Task: estimate the r²SCAN ΔSCF on r²SCAN+rVV10 geometries result for a surface Pd atom (bonded to 9 Pd, and to N of the adsorbate; 0.2 Å above the adsorbate-free surface's top heavy atom) beside intact adsorbed SiMe3(NMe2) on bare Pd(111) (coverage 0.95 per nm²) (remark: its lab check passed, but had no case like this).
Answer: Pd 3d5/2 core-level binding energy (CLBE, Fermi-level reference, aligned to one measured peak) 335.10 eV, Pd 3d5/2 BE shift from the substrate signal 0.01 eV, Pd 3d5/2 initial-state shift vs. the substrate line 0.03 eV and final-state contribution to the Pd 3d5/2 core-level shift relative to the substrate peak -0.02 eV